| Compound | Case | Theory | Remark | Result |
|---|---|---|---|---|
| Si(100)-(2×1):H with one H bonded to each Si of every dimer | band of the symmetric C-H stretch of CH2 bonded to two C (mixed with the symmetric C-H stretch of CH2 bonded to C and Si; one mode per cell) at the reacting site after the step Si-H* + Si(nPr)Cl3 → Si-Si(nPr)Cl2* + HCl, cell area 1.2 nm² | PBEsol | not checked against measurements; the product may have lower forms; rough, from few k-points | I_IR per cell (in-plane, x + y) 2.3 km/mol |
| adsorbate-free β-Si₃N₄(0001) surface | band of the symmetric C-H stretch of CH2 bonded to C and N (one mode per cell) at the reacting site after the step Hf(NEtMe)4 → Hf(NEtMe)3* + NEtMe*, cell area 1.5 nm² | r2SCAN+rVV10 | not checked against measurements; the product may have lower forms | integrated IR absorption intensity per cell, polarised along the surface normal 3.8 km/mol |
| amorphous SiO₂ with a surface OH density of 4.1 nm⁻² | band of the bend of OH bonded to Si (mixed with the Si-O stretch of OH bonded to Si; motion of the slab's own bonds; the 3rd highest in wavenumber of 3 such; one mode per cell) at the reacting site before the step O-H* + O-SiMe2(NMe2)* → (O)2SiMe2* + HNMe2 (earlier: SiMe2(NMe2)2 binds at O-H and loses NMe2 as HNMe2), cell area 1.5 nm² | PBEsol | not checked against measurements; one small patch, and a learned potential made the glass; rough, from few k-points | I_IR per cell (in-plane, x + y) 7.3 km/mol |